zinc-blende CdTe in F-43m; r2SCANh; calculated lowest direct bandgap: 1.65 eV; D_calc: 5.66 g/cc [expt.: band gap 1.45 eV (cubic), density 5.85 g/cm³ (cubic)]
Ba₃Lu₂O₆ in P4₂/ncm, tetragonal; DFT-HSE06; calculated lowest direct bandgap: 3.88 eV; calculated band gap in the presence of spin-orbit coupling: 3.88 eV
NaAgGa₂O₄ in I4̄, tetragonal; DFT-r2SCAN; calculated lowest direct bandgap: 1.68 eV
Ca₅Si₂N₆ in C2/c, monoclinic; DFT-HSE06; calculated lowest direct bandgap: 3.54 eV
Li₂Ti₃O₇ (lithium trititanate) in P2₁/m, monoclinic; DFT-HSE06; calculated lowest direct bandgap: 4.89 eV; D_calc: 3.44 g/cc; energy above the convex hull of competing phases: 16 meV/atom
Bi₃SbTe₆ in R3m, rhombohedral; DFT-HSE06; calculated lowest direct bandgap: 1.02 eV; calculated band gap in the presence of spin-orbit coupling: 0.10 eV; D_calc: 7.03 g/cc; energy above the convex hull of competing phases: 2 meV/atom
Ca2TeCl2 in P-3m1; DFT-HSE06; calculated lowest direct bandgap: 4.10 eV
calcite-type iron(III) borate; DFT-HSE06; calculated lowest direct bandgap: 3.69 eV
KLa₂NbO₆ in P2₁/c, monoclinic; DFT-HSE06; calculated lowest direct bandgap: 5.27 eV; calculated band gap in the presence of spin-orbit coupling: 5.24 eV; D_calc: 5.32 g/cc; energy above the convex hull of competing phases: 84 meV/atom
Zn₅O₂(AsO₄)₂ in P1̄, triclinic; r2SCAN+U; calculated lowest direct bandgap: 2.44 eV; calculated band gap in the presence of spin-orbit coupling: 2.17 eV
murdochite-type Ni₆MnO₈; DFT-HSE06; calculated lowest direct bandgap: 3.67 eV
HfV₂O₆ in C2/m, monoclinic; r2SCANh; calculated lowest direct bandgap: 2.25 eV; calculated band gap in the presence of spin-orbit coupling: 2.20 eV; D_calc: 5.14 g/cc; energy above the convex hull of competing phases: 41 meV/atom